Computed values

aqueous half-reaction [SbOF(OH)4]²⁻ + 2 H⁺ + 2 e⁻ ⇌ [SbF(OH)4]²⁻ + H2O by LC-ωPBE-D3(BJ)/SMD//B3LYP-D4 with no outer waters (remark: the same calculation in ωB97M-V/SMD missed its lab check; the method's mean absolute error on like measurements is 0.44 V) => standard potential E° vs. SHE 0.25 V
aqueous half-reaction [MoO2Cl2(OH)(H2O)]⁻ + e⁻ ⇌ [MoO2Cl2(OH)]²⁻ + H2O by ωB97M-V/SMD//B3LYP-D4 with no outer waters and a literature proton hydration energy (remark: this method missed its lab check; the method's mean absolute error on like measurements is 0.49 V) => standard potential E° vs. SHE -0.08 V
aqueous one-electron redox couple [VO(OH)(H2O)4]⁺, H⁺/[V(OH)2(H2O)4]⁺ by ωB97M-V/C-PCM//B3LYP-D4 with no outer waters (remark: the same calculation in ωB97M-V/SMD missed its lab check) => standard potential E° vs. SHE 0.66 V
aqueous half-reaction [Cu(NO3)2(H2O)4] + e⁻ ⇌ [Cu(NO3)2(H2O)2]⁻ + 2 H2O, ligand, in any protonation state: nitrate by r²SCAN-D4/SMD//B3LYP-D4 with 12 explicit outer waters (remark: the method's mean absolute error on like measurements is 0.30 V) => standard potential E° vs. SHE -0.01 V
aqueous half-reaction [Pt(OH)6]²⁻ + 2 H⁺ + 2 e⁻ ⇌ [Pt(OH)4]²⁻ + 2 H2O by LC-ωPBE-D3(BJ)/SMD//B3LYP-D4 with no outer waters (remark: the same calculation in ωB97M-V/SMD missed its lab check; the method's mean absolute error on like measurements is 0.44 V) => standard potential E° vs. SHE 0.82 V
aqueous half-reaction [Cu(OH)4]⁻ + H⁺ + e⁻ ⇌ [Cu(OH)3(H2O)]⁻ by ωB97M-V/SMD//B3LYP-D4 with no outer waters (remark: this method missed its lab check; the method's mean absolute error on like measurements is 0.49 V) => standard potential E° vs. SHE 1.65 V
the aqueous half-reaction [TiO(H2O)5]²⁺ + H⁺ + e⁻ ⇌ [Ti(OH)(H2O)5]²⁺ by PBE0-D3(BJ)/SMD//B3LYP-D4 with no outer waters (remark: the same calculation in ωB97M-V/SMD missed its lab check; the method's mean absolute error on like measurements is 0.38 V) => standard potential E° vs. SHE 0.28 V
aqueous half-reaction [SnCl2(OH)2(H2O)2] + 2 H⁺ + 2 e⁻ ⇌ [SnCl2(H2O)2] + 2 H2O by PBE0-D3(BJ)/SMD//B3LYP-D4 with no outer waters (remark: the same calculation in ωB97M-V/SMD missed its lab check; the method's mean absolute error on like measurements is 0.38 V) => standard potential E° vs. SHE 0.52 V
aqueous half-reaction [Co(CH2N5)(H2O)5]²⁺ + e⁻ ⇌ [Co(CH2N5)(H2O)5]⁺, ligand, in any protonation state: 5-aminotetrazolate by ωB97M-V/SMD//B3LYP-D4 with no outer waters and a literature proton hydration energy (remark: this method missed its lab check; the method's mean absolute error on like measurements is 0.49 V; a ligand is largely a radical, so the oxidation state is only formal) => standard potential E° vs. SHE 1.62 V
the aqueous half-reaction [Ce(C3H3O4)(OH)(H2O)6]²⁺ + H2O + e⁻ ⇌ [Ce(C3H2O4)(H2O)8]⁺, ligand, in any protonation state: malonate by r²SCAN-D4/SMD//B3LYP-D4 with 12 explicit outer waters (remark: the method's mean absolute error on like measurements is 0.30 V; Ce's f orbital was held fixed, which can move it by several kJ/mol) => standard potential E° vs. SHE 0.83 V
reduction [SnCl2(OH)3(H2O)]⁻ + 2 H⁺ + 2 e⁻ → [SnCl2(OH)]⁻ + 3 H2O in aqueous solution by LC-ωPBE-D3(BJ)/SMD//B3LYP-D4 with no outer waters (remark: the same calculation in ωB97M-V/SMD missed its lab check; the method's mean absolute error on like measurements is 0.44 V) => standard potential E° vs. SHE 0.31 V
aqueous half-reaction [Cu(C3H4N2)(H2O)4]²⁺ + e⁻ ⇌ [Cu(C3H4N2)(H2O)2]⁺ + 2 H2O, ligand, in any protonation state: imidazole by PBE0-D3(BJ)/SMD//B3LYP-D4 with no outer waters and a literature proton hydration energy (remark: the same calculation in ωB97M-V/SMD missed its lab check; the method's mean absolute error on like measurements is 0.38 V) => standard potential E° vs. SHE 0.64 V
aqueous one-electron redox couple [VO2(H2O)4]⁺, H⁺/[VO(OH)(H2O)4]⁺ by r²SCAN-D4/SMD//B3LYP-D4 with no outer waters (remark: the same calculation in ωB97M-V/SMD missed its lab check; the method's mean absolute error on like measurements is 0.26 V) => standard potential E° vs. SHE 0.52 V
aqueous half-reaction [VOF2(OH)(H2O)2] + H⁺ + e⁻ ⇌ [VOF2(H2O)3] by r²SCAN-D4/SMD//B3LYP-D4 with no outer waters (remark: the same calculation in ωB97M-V/SMD missed its lab check; the method's mean absolute error on like measurements is 0.26 V) => standard potential E° vs. SHE 0.36 V
[Ti(OH)3(H2O)3]⁺(aq)/[Ti(OH)3(H2O)3](aq) half-cell by ωB97M-V/SMD//B3LYP-D4 with 12 explicit outer waters (remark: the method's mean absolute error on like measurements is 0.19 V) => standard potential E° vs. SHE -0.45 V
the aqueous half-reaction [RuOF4(HF)] + 2 e⁻ ⇌ [RuF5(OH)]²⁻ by ωB97M-V/SMD//B3LYP-D4 with no outer waters and a literature proton hydration energy (remark: this method missed its lab check; the method's mean absolute error on like measurements is 0.49 V) => standard potential E° vs. SHE 2.40 V
aqueous half-reaction [WO3(OH)]⁻ + 2 H2O + H⁺ + e⁻ ⇌ [WO(OH)4(H2O)]⁻ by ωB97M-V/SMD//B3LYP-D4 with 12 explicit outer waters (remark: the method's mean absolute error on like measurements is 0.19 V) => standard potential E° vs. SHE -0.41 V
aqueous half-reaction [Ru(NH3)4(H2O)2]³⁺ + e⁻ ⇌ [Ru(NH3)4(H2O)2]²⁺ by LC-ωPBE-D3(BJ)/SMD//B3LYP-D4 with no outer waters and a literature proton hydration energy (remark: the same calculation in ωB97M-V/SMD missed its lab check; the method's mean absolute error on like measurements is 0.44 V) => standard potential E° vs. SHE 0.26 V
aqueous half-reaction [RuF(OH)4(H2O)]⁻ + H⁺ + e⁻ ⇌ [RuF(OH)3(H2O)2]⁻ by r²SCAN-D4/SMD//B3LYP-D4 with 12 explicit outer waters (remark: the method's mean absolute error on like measurements is 0.30 V; a structure keeps a stray imaginary mode) => standard potential E° vs. SHE 0.09 V
aqueous half-reaction [Ce(C2O4)(H2O)6]²⁺ + e⁻ ⇌ [Ce(C2O4)(H2O)6]⁺, ligand, in any protonation state: oxalate by ωB97M-V/SMD//B3LYP-D4 with 12 explicit outer waters (remark: the method's mean absolute error on like measurements is 0.19 V) => standard potential E° vs. SHE 1.69 V
the aqueous half-reaction [Fe(OH)3(H2O)3] + e⁻ ⇌ [Fe(OH)3(H2O)]⁻ + 2 H2O by r²SCAN-D4/SMD//B3LYP-D4 with no outer waters and a literature proton hydration energy (remark: the same calculation in ωB97M-V/SMD missed its lab check; the method's mean absolute error on like measurements is 0.26 V) => standard potential E° vs. SHE -0.76 V
the aqueous half-reaction [MoF2(OH)2(H2O)2] + H⁺ + e⁻ ⇌ [MoF2(OH)(H2O)3] by PBE0-D3(BJ)/SMD//B3LYP-D4 with 12 explicit outer waters (remark: the method's mean absolute error on like measurements is 0.19 V) => standard potential E° vs. SHE 0.00 V
aqueous half-reaction [SnCl4(OH)2]²⁻ + 2 H⁺ + 2 e⁻ ⇌ [SnCl4]²⁻ + 2 H2O by ωB97M-V/SMD//B3LYP-D4 with no outer waters (remark: this method missed its lab check; the method's mean absolute error on like measurements is 0.49 V) => standard potential E° vs. SHE 0.28 V
electrode reaction [Pt(OH)3(H2O)3]⁺ + 2 e⁻ = [Pt(OH)3(H2O)]⁻ + 2 H2O in water by DLPNO-CCSD(T)/CBS//B3LYP-D4 plus ωB97M-V/SMD solvation with no outer waters and a literature proton hydration energy (remark: the same calculation in ωB97M-V/SMD missed its lab check; the method's mean absolute error on like measurements is 0.29 V) => standard potential E° vs. SHE 0.68 V
[VOCl2(H2O)3]⁺(aq)/[VOCl2(H2O)3](aq) half-cell by LC-ωPBE-D3(BJ)/SMD//B3LYP-D4 with no outer waters and a literature proton hydration energy (remark: the same calculation in ωB97M-V/SMD missed its lab check; the method's mean absolute error on like measurements is 0.44 V) => standard potential E° vs. SHE 2.22 V
aqueous half-reaction [MoCl3(OH)2(H2O)]⁻ + H⁺ + e⁻ ⇌ [MoCl3(OH)(H2O)2]⁻ by LC-ωPBE-D3(BJ)/SMD//B3LYP-D4 with no outer waters (remark: the same calculation in ωB97M-V/SMD missed its lab check; the method's mean absolute error on like measurements is 0.44 V) => standard potential E° vs. SHE 0.12 V
aqueous half-reaction [RuOF4(H2O)] + 2 e⁻ ⇌ [RuF4(OH)2]²⁻ by PBE0-D3(BJ)/SMD//B3LYP-D4 with 12 explicit outer waters (remark: the method's mean absolute error on like measurements is 0.19 V; spin-contaminated) => standard potential E° vs. SHE 1.80 V
[RuF3(H2O)3]⁺(aq)/[RuF3(H2O)3](aq) half-cell by ωB97M-V/SMD//B3LYP-D4 with 12 explicit outer waters (remark: the method's mean absolute error on like measurements is 0.19 V) => standard potential E° vs. SHE 1.41 V
the aqueous half-reaction [Mn(OH)3(H2O)3] + H⁺ + e⁻ ⇌ [Mn(OH)2(H2O)3] + H2O by PBE0-D3(BJ)/SMD//B3LYP-D4 with no outer waters (remark: the same calculation in ωB97M-V/SMD missed its lab check; the method's mean absolute error on like measurements is 0.38 V) => standard potential E° vs. SHE 0.64 V
the aqueous half-reaction [MnO4]⁻ + H⁺ + e⁻ ⇌ [MnO3(OH)]⁻ by r²SCAN-D4/SMD//B3LYP-D4 with no outer waters (remark: the same calculation in ωB97M-V/SMD missed its lab check; the method's mean absolute error on like measurements is 0.26 V) => standard potential E° vs. SHE 0.79 V
aqueous half-reaction [Fe(NO3)(H2O)5]²⁺ + e⁻ ⇌ [Fe(NO3)(H2O)5]⁺, ligand, in any protonation state: nitrate by ωB97M-V/SMD//B3LYP-D4 with 12 explicit outer waters (remark: the method's mean absolute error on like measurements is 0.19 V) => standard potential E° vs. SHE 0.99 V
aqueous half-reaction [SnF2(OH)4]²⁻ + 2 H⁺ + 2 e⁻ ⇌ [SnF2(OH)2]²⁻ + 2 H2O by r²SCAN-D4/SMD//B3LYP-D4 with 12 explicit outer waters (remark: the method's mean absolute error on like measurements is 0.30 V) => standard potential E° vs. SHE -0.08 V